{"formula": "calcium bismuth hafnium oxide Ca2BiHfO6", "sg": "R3, No. 146", "xc": "r²SCAN", "average on-site harmonic force constant for calcium [N/m]": 131, "average on-site harmonic force constant for bismuth [N/m]": 268, "average on-site harmonic force constant for hafnium [N/m]": 317, "average on-site harmonic force constant for oxygen [N/m]": 141}
{"formula": "strontium iron niobium oxide Sr4FeNbO8", "sg": "Cmmm, No. 65", "xc": "r2SCAN+U", "average on-site harmonic force constant for strontium [N/m]": 108, "average on-site harmonic force constant for iron [N/m]": 255, "average on-site harmonic force constant for niobium [N/m]": 500, "average on-site harmonic force constant for oxygen [N/m]": 162}
{"formula": "Ba3Mn2S6", "sg": "I4/mmm", "xc": "r2SCAN+rVV10", "average on-site harmonic force constant for barium [N/m]": 66, "average on-site harmonic force constant for manganese [N/m]": 123, "average on-site harmonic force constant for sulfur [N/m]": 77}
{"formula": "DyCo(CN)6 (dysprosium hexacyanocobaltate)", "sg": "P63/mmc, No. 194", "xc": "r²SCAN", "average on-site harmonic force constant for dysprosium [N/m]": 257, "average on-site harmonic force constant for cobalt [N/m]": 616, "average on-site harmonic force constant for carbon [N/m]": 760, "average on-site harmonic force constant for nitrogen [N/m]": 672}
{"formula": "τ-Ni20Al3B6", "xc": "r²SCAN", "average on-site harmonic force constant for nickel [N/m]": 193, "average on-site harmonic force constant for aluminum [N/m]": 123, "average on-site harmonic force constant for boron [N/m]": 177}
{"formula": "CsTcO4 (cesium pertechnetate)", "sg": "Pnma, No. 62", "xc": "r²SCAN", "average on-site harmonic force constant for cesium [N/m]": 30, "average on-site harmonic force constant for technetium [N/m]": 1148, "average on-site harmonic force constant for oxygen [N/m]": 276}
{"formula": "strontium chromium niobium oxide Sr2CrNbO6", "sg": "C2/m, No. 12", "xc": "r2SCAN+U", "average on-site harmonic force constant for strontium [N/m]": 99, "average on-site harmonic force constant for chromium [N/m]": 361, "average on-site harmonic force constant for niobium [N/m]": 495, "average on-site harmonic force constant for oxygen [N/m]": 199}
{"formula": "bismuth tin selenide Bi2Sn2Se5", "sg": "P-3m1, No. 164", "xc": "r2SCAN+rVV10", "average on-site harmonic force constant for bismuth [N/m]": 81, "average on-site harmonic force constant for tin [N/m]": 48, "average on-site harmonic force constant for selenium [N/m]": 65}
{"formula": "calcium tin nitride CaSnN2", "sg": "R-3m, No. 166", "xc": "r²SCAN", "average on-site harmonic force constant for calcium [N/m]": 142, "average on-site harmonic force constant for tin [N/m]": 260, "average on-site harmonic force constant for nitrogen [N/m]": 179}
{"formula": "Ag3Ge5P6", "sg": "I-43m", "xc": "r²SCAN", "average on-site harmonic force constant for silver [N/m]": 63, "average on-site harmonic force constant for germanium [N/m]": 178, "average on-site harmonic force constant for phosphorus [N/m]": 179}
{"formula": "barium manganese ruthenium oxide Ba3MnRu2O9", "sg": "P-3m1, No. 164", "xc": "r2SCAN+U", "average on-site harmonic force constant for barium [N/m]": 110, "average on-site harmonic force constant for manganese [N/m]": 117, "average on-site harmonic force constant for ruthenium [N/m]": 496, "average on-site harmonic force constant for oxygen [N/m]": 159}
{"formula": "rhombohedral Bi2Se3", "sg": "R-3m", "xc": "r2SCAN+rVV10", "average on-site harmonic force constant for bismuth [N/m]": 87, "average on-site harmonic force constant for selenium [N/m]": 75}
{"formula": "DyNi(SO4)(OH)3", "sg": "Pnma", "xc": "r2SCAN+U", "average on-site harmonic force constant for dysprosium [N/m]": 218, "average on-site harmonic force constant for nickel [N/m]": 234, "average on-site harmonic force constant for hydrogen [N/m]": 272, "average on-site harmonic force constant for sulfur [N/m]": 1228, "average on-site harmonic force constant for oxygen [N/m]": 378}
{"formula": "TaSb3S8", "sg": "R-3m", "xc": "r2SCAN+rVV10", "average on-site harmonic force constant for tantalum [N/m]": 172, "average on-site harmonic force constant for antimony [N/m]": 134, "average on-site harmonic force constant for sulfur [N/m]": 102}
{"formula": "yttrium niobium sulfide YNb3S6", "sg": "P63/mcm, No. 193", "xc": "r²SCAN", "average on-site harmonic force constant for yttrium [N/m]": 127, "average on-site harmonic force constant for niobium [N/m]": 325, "average on-site harmonic force constant for sulfur [N/m]": 179}
{"formula": "lanthanum yttrium oxide LaY3O6", "sg": "C2, No. 5", "xc": "r²SCAN", "average on-site harmonic force constant for lanthanum [N/m]": 236, "average on-site harmonic force constant for yttrium [N/m]": 231, "average on-site harmonic force constant for oxygen [N/m]": 148}
{"formula": "nickel aluminum chromium oxide NiAlCrO4", "sg": "P4122, No. 91", "xc": "r2SCAN+U", "average on-site harmonic force constant for nickel [N/m]": 231, "average on-site harmonic force constant for aluminum [N/m]": 377, "average on-site harmonic force constant for chromium [N/m]": 387, "average on-site harmonic force constant for oxygen [N/m]": 257}
{"formula": "YZn5", "sg": "P6/mmm", "xc": "r²SCAN", "average on-site harmonic force constant for yttrium [N/m]": 89, "average on-site harmonic force constant for zinc [N/m]": 91}
{"formula": "cubic rubidium hexafluoromanganate(IV)", "xc": "r2SCAN+U", "average on-site harmonic force constant for rubidium [N/m]": 35, "average on-site harmonic force constant for manganese [N/m]": 679, "average on-site harmonic force constant for fluorine [N/m]": 139}
{"formula": "Cu2HgSnTe2S2", "sg": "C2, No. 5", "xc": "r2SCAN+rVV10", "average on-site harmonic force constant for copper [N/m]": 62, "average on-site harmonic force constant for mercury [N/m]": 64, "average on-site harmonic force constant for tin [N/m]": 164, "average on-site harmonic force constant for tellurium [N/m]": 118, "average on-site harmonic force constant for sulfur [N/m]": 127}
{"formula": "WMo3Te2Se6", "sg": "P-6m2", "xc": "r2SCAN+rVV10", "average on-site harmonic force constant for tungsten [N/m]": 348, "average on-site harmonic force constant for molybdenum [N/m]": 320, "average on-site harmonic force constant for tellurium [N/m]": 182, "average on-site harmonic force constant for selenium [N/m]": 186}
{"formula": "zirconium tantalum silicide Zr5TaSi4", "sg": "P4/m, No. 83", "xc": "r²SCAN", "average on-site harmonic force constant for zirconium [N/m]": 190, "average on-site harmonic force constant for tantalum [N/m]": 179, "average on-site harmonic force constant for silicon [N/m]": 179}
{"formula": "yttrium scandium sulfide Y3ScS6", "sg": "P21/m, No. 11", "xc": "r²SCAN", "average on-site harmonic force constant for yttrium [N/m]": 131, "average on-site harmonic force constant for scandium [N/m]": 125, "average on-site harmonic force constant for sulfur [N/m]": 112}
{"formula": "copper scandium gallium oxide Cu2ScGaO4", "sg": "P-3m1, No. 164", "xc": "r²SCAN", "average on-site harmonic force constant for copper [N/m]": 168, "average on-site harmonic force constant for scandium [N/m]": 290, "average on-site harmonic force constant for gallium [N/m]": 222, "average on-site harmonic force constant for oxygen [N/m]": 230}
{"formula": "BaNiTeO6", "sg": "P312, No. 149", "xc": "r2SCAN+U", "average on-site harmonic force constant for barium [N/m]": 89, "average on-site harmonic force constant for nickel [N/m]": 553, "average on-site harmonic force constant for tellurium [N/m]": 705, "average on-site harmonic force constant for oxygen [N/m]": 237}
{"formula": "diamond-cubic germanium", "sg": "Fd-3m, No. 227", "xc": "r²SCAN", "average on-site harmonic force constant for germanium [N/m]": 186}
{"formula": "silver bismuth fluoride AgBi4F13", "sg": "I-4, No. 82", "xc": "r²SCAN", "average on-site harmonic force constant for silver [N/m]": 50, "average on-site harmonic force constant for bismuth [N/m]": 195, "average on-site harmonic force constant for fluorine [N/m]": 83}
{"formula": "potassium scandium oxide KScO2", "sg": "R-3m, No. 166", "xc": "r²SCAN", "average on-site harmonic force constant for potassium [N/m]": 66, "average on-site harmonic force constant for scandium [N/m]": 240, "average on-site harmonic force constant for oxygen [N/m]": 153}
{"formula": "LiMgAsO4", "sg": "Pnma, No. 62", "xc": "r²SCAN", "average on-site harmonic force constant for lithium [N/m]": 47, "average on-site harmonic force constant for magnesium [N/m]": 156, "average on-site harmonic force constant for arsenic [N/m]": 824, "average on-site harmonic force constant for oxygen [N/m]": 270}
{"formula": "Ca3C3Se", "sg": "P1, No. 1", "xc": "r²SCAN", "average on-site harmonic force constant for calcium [N/m]": 94, "average on-site harmonic force constant for carbon [N/m]": 424, "average on-site harmonic force constant for selenium [N/m]": 93}
{"formula": "tetragonal barium magnesium disilicate", "xc": "r²SCAN", "average on-site harmonic force constant for barium [N/m]": 111, "average on-site harmonic force constant for magnesium [N/m]": 204, "average on-site harmonic force constant for silicon [N/m]": 730, "average on-site harmonic force constant for oxygen [N/m]": 280}
{"formula": "MgNiP2O7", "sg": "P-1, No. 2", "xc": "r2SCAN+U", "average on-site harmonic force constant for magnesium [N/m]": 156, "average on-site harmonic force constant for nickel [N/m]": 189, "average on-site harmonic force constant for phosphorus [N/m]": 1029, "average on-site harmonic force constant for oxygen [N/m]": 378}